First-principles data

BiLa2SbZr2 (Fmm2) / PET-OMat-S (machine-learned potential) / shear modulus (Hill average): 29.75 GPa / Young's modulus (Hill average): 77.62 GPa / Poisson's ratio (Hill average): 0.305 / longitudinal speed of sound in a polycrystal: 3.735 km/s / transverse speed of sound in a polycrystal: 1.980 km/s / elastic Debye temperature: 214.8 K
As2SSc3 (C2/m) / r2SCAN / lattice constant a: 6.604 Å / lattice constant b: 11.43 Å / lattice constant c: 3.812 Å / density: 4.475 g/cm³ / mean distance to the nearest neighbour: 2.694 Å / mean distance from S to its 6 nearest neighbours: 2.693 Å
GeNSc3(100) slab (P4/mbm), 12.2 Å thick film / r2SCAN+SOC (remark: doubtful: it includes the strain energy of another functional's geometry) / surface energy: 1.41 J/m²
In2HfSe3 (P21/m) / rVV10 / lowest optical phonon at the zone centre (negative if imaginary): 34.90 cm⁻¹
AuCuPd4 (P4/mmm) / EAM (force field) / bulk modulus: 173 GPa
Co5FeNi12(100) slab (Cmmm), 10.4 Å thick film / PET-OMat-S (machine-learned potential) / surface energy: 2.52 J/m²
AgFe2Pd6, slab cut parallel to the (001) plane, thickness ≈ 8 Å, indices referred to the ordered cell, Co substituted for the outermost Fe / PBEsol / density of states within about 0.2 eV of the Fermi level: 1.408 states/eV per atom / spin polarisation near the Fermi level: -74.90 % / largest spin moment on one atom: 2.247 μB
C6Hf2NbTa3 (P-1), neutral antisite tantalum on the hafnium sublattice, 24-atom supercell / r2SCAN / density of states within about 0.4 eV of the Fermi level: 0.286 states/eV per atom